{"compound": "Pr-doped m-Hf0.5Zr0.5O2 (P21/c), 18.8 cat% Pr, with 4.69% compensating O vacancies", "system": "unstressed, disorder represented by a single Hf13Zr13Pr6O61 quasirandom cell", "method": "hybrid DFT (HSE06)", "remark": "the monoclinic phase is strongly distorted", "mean static permittivity (at fixed strain)": 19.7, "lowest principal static permittivity (at fixed strain)": 16.8, "middle principal static permittivity (at fixed strain)": 19.6, "highest principal static permittivity (at fixed strain)": 22.6}
{"compound": "W segregant at the N-terminated Ir(111)/TiN(111) coincidence interface", "system": "A = 1.02 nm² per solute, coincidence lattice of 16:13 surface meshes, azimuthal rotation 13.9°, TiN strained by 0.8% and 0.8%", "method": "DFT (r2SCAN)", "remark": "not checked against measurements; an idealized interface, with no sites tried inside the TiN", "segregation energy from a substitutional site in bulk Ir (negative if bound) (most stable site) [eV]": -0.50}
{"compound": "FeCl2 (10-14)", "system": "reaction Fe* + 2 Cl* + HI(g) → Fe vacancy + FeClI(g) + HCl(g) at a top Fe atom (originally bonded to 5 Cl), surface unit cell of 1.50 nm²", "method": "r2SCAN+rVV10", "remark": "this method missed its lab check on which materials etch; includes a rearrangement of the surface; the vacancy's form may be peculiar to r2SCAN+rVV10", "overall reaction energy per atom removed [eV]": 2.32}
{"compound": "F-terminated m-HfO2(-111) (18.3 F nm⁻²)", "system": "surface F atom (bonded to Hf, and to Zr of the adsorbate; 0.6 Å below the adsorbate-free surface's top heavy atom) beside intact adsorbed ZrCl4, at a coverage of 0.76/nm²", "method": "r2SCAN ΔSCF on r2SCAN+rVV10 geometries", "remark": "its lab check passed, but had no case like this; the surface is metastable, as it has a lower form; partly dissociated, with a bond stretched by over 18%", "core-level F 1s binding energy (from the vacuum level of the adsorbate-free surface, calibrated to one measured line) [eV]": 691.43}
{"compound": "diamond-cubic Ge", "space_group": "Fd-3m", "system": "Sn on Ge's site next to interstitial H, at the measured lattice, charge -1, C3v symmetry", "method": "RPBE", "remark": "the cell may be too small", "bond length H-Ge (at the defect, 64-site cell, one k-point) [Å]": 1.663}
{"compound": "AlGaSb2", "space_group": "P-4m2", "system": "Ni-for-Ga substitution, chemically ordered alloy, elemental reservoirs (Δμi = 0 for all species)", "method": "hybrid DFT (HSE06)", "remark": "a hybrid suits this metal reservoir poorly; not checked against measurements", "formation energy with Fermi level in mid gap [eV]": 1.04, "most stable charge with Fermi level in mid gap [e]": -1, "formation energy with Fermi level at valence band top (charge 0) [eV]": 1.39, "formation energy with Fermi level at valence band top (charge -1) [eV]": 1.59, "formation energy with Fermi level at valence band top (charge -2) [eV]": 2.48}
{"compound": "α-quartz GeO2", "system": "complex formed by a F-for-O substitution and a missing Ge atom, q = -3", "method": "DFT (r2SCAN)", "Bader charge of O (one atom 6.1 Å from the defect's centre) [e]": -1.26}
{"compound": "wurtzite ZnO", "space_group": "P63mc", "system": "Os on Zn's site, net spin 1 μB at charge +3 and 0 μB at charge +2", "method": "HISS", "mass-weighted displacement ΔQ between the charge states (+3/+2) [amu^½ Å]": 2.36, "largest displacement of an atom between the charge states (+3/+2) [Å]": 0.14}
{"compound": "cyclo[C(CH2CH3)(SiI2)CHCHCHCH]* → EtCp* + SiI2* on Co/Si-terminated CoSi2(110)", "method": "rev-vdW-DF2", "remark": "not checked against measurements; an adsorbate has partly split", "reaction energy (each species adsorbed separately) [eV]": -0.06}
{"compound": "bare Mo(110)", "system": "band of the Mo-F stretch of F bonded to Mo and W (4 modes per cell) at the reacting site after the step WF6 → WF5* + F*, 1.1 nm² cell", "method": "rev-vdW-DF2", "remark": "the product may have lower forms", "mean length of the stretching bonds [Å]": 2.214}
{"compound": "P21/c Hf0.5Zr0.5O2 co-doped with 3.12% Ga and 3.12% Sc on the cation sublattice, charge-compensated by vacancies on 1.56% of O sites", "system": "unstressed, disorder represented by a single Hf15Zr15GaScO63 quasirandom cell", "method": "DFT (PBEsol)", "remark": "not checked against measurements", "mean optical permittivity": 5.08}
{"compound": "SiCl2I* dissociation into SiClI* + Cl* on ScSi(010) (Sc/Si termination, c < a < b setting)", "method": "rev-vdW-DF2", "Si-Cl distance in the transition state (breaking bond) [Å]": 2.77, "magnitude of the transition state's imaginary frequency (rigid slab) [cm-1]": 99, "net Bader charge on the adsorbate in the transition state [e]": -1.25, "zero-point correction to the forward barrier [eV]": -0.01}